DFT results

## CsNi4As7 (R-3), (0001) surface, no spin
r2SCAN meta-GGA results
remark: may be polar
specific surface energy: 0.1 J/m2

## WNiCu2 (No. 26)
r2SCAN meta-GGA results
density: 12.40 g/cm³
decomposition energy (negative if stable): 66 meV atom⁻¹
atomization energy per atom: 5.06 eV atom⁻¹
electronic density of states at the Fermi level N(EF): 0.51 per eV per atom